Calculated properties

crystal & symmetry & case & method & result \\
\hline
CuZn2P2O8 & P-1 & -3.6% biaxial strain in the (100) plane, other dimensions held & HSE06 & net magnetic moment μ 0.1 μ_B/atom \\
IrCo3Ni & Imm2 & - & rVV10 & average DOS within approximately ±0.4 eV of the Fermi level 1.384 states/eV per atom; highest spin moment of any atom 1.710 μB \\